{"formula": "W (tungsten)", "sg": "#229", "case": "ordered Cu-for-W substitution (1 per 16 W sites), neutral W₁₅Cu supercell, space group Pm-3m", "xc": "r2SCAN meta-GGA", "remark": "good to about 1 Å³", "volume change per Cu atom (from the pure host) [Å³]": -2.9}